DFT results

At the r²SCAN+rVV10 level, Cd5STe4 in R3m shows a calculated Eg of 0.70 eV.
According to PET-MAD-S 1.6+D3(BJ) (machine-learned potential), IF3 in Cmc21 (at 4 GPa) (remark: doubtful: this method may have relaxed the cell to another structure than the given one) has a minimum optical phonon frequency ω_min at the Γ point (imaginary modes negative) of 52.75 cm-1.
According to DFT (PBEsol), CoPdGe4 in R-3m (-3% biaxial strain in the (0001) plane, other dimensions held) has a DOS near EF (about ±0.2 eV) of 0.323 states/eV per atom, a strain energy of 26.66 meV atom⁻¹ and a mean in-plane stress (negative in compression) of -9.243 GPa.
According to r2SCAN meta-GGA, ScSb2 in I4/mcm has a ρ0 × λ (∥ c) of 9.639 10⁻¹⁶ Ω m².
According to r2SCAN meta-GGA, CaYSeS in R3m has a DOS near EF (about ±0.2 eV) of 0.349 states/eV per atom and an avg. Fermi velocity vF of 6.269 10⁵ m/s.
At the r2SCAN meta-GGA level, SiGe in R3 (P = 2.5 GPa) shows a lattice parameter a of 9.509 Å, a c-axis length of 5.822 Å, a calculated density of 4.401 g/cc, an average distance from each atom to its closest neighbor of 2.360 Å, a shortest bond length from Ge to its first coordination sphere of 2.358 Å and a longest center-to-vertex distance in the Ge coordination polyhedron of 2.460 Å.
At the HISS level, IrIn6 in P4/mmm (biaxially strained by -3% in the (110) plane) shows a cell volume per atom of 23.0 Å3/atom.
At the HSE06 hybrid DFT level, MoFeCoPb in F-43m (same cell size and shape as CrFeCoPb) (remark: doubtful; without LO-TO splitting) shows an ω_max(Γ) of 135 cm-1.
According to WC, FeGa2Si in P6_3/mmc (biaxially strained by -2.4% in the (0001) plane) has a cell volume per atom of 13.2 Å3/atom.
According to vdW-DF3-opt1, MgZrRh in P4/nmm has a cell volume per atom of 17.9 Å3/atom.
According to BEEF-vdW, KLaSi2O6 in Fm-3m has a cell volume per atom of 10.1 Å3/atom.
According to TASK, CdPbF6 in R-3 has a calculated Eg of 3.88 eV.